First-principles data

formula & symmetry & functional & remark & result \\
\hline
tetragonal CsCuI$_2$ & P4/nmm & r²SCAN+D4 & doubtful & mean electronic relative permittivity 4.181; long-wavelength refractive index (mean over directions) 2.045 \\
triclinic BeZn$_3$Cd$_2$S$_4$Se$_2$ & P1 & r2SCAN & - & mean electronic relative permittivity 5.705; long-wavelength refractive index (mean over directions) 2.389 \\
tetragonal NaAg$_4$Br$_5$ & I4/mmm & r²SCAN+D3(BJ)-ATM & - & mean electronic relative permittivity 4.652; long-wavelength refractive index (mean over directions) 2.157; birefringence (extraordinary less ordinary index) -0.025 \\
monoclinic BaGaTaO$_5$ & C2/c & HLE16 & - & mean electronic relative permittivity 3.891; long-wavelength refractive index (mean over directions) 1.972 \\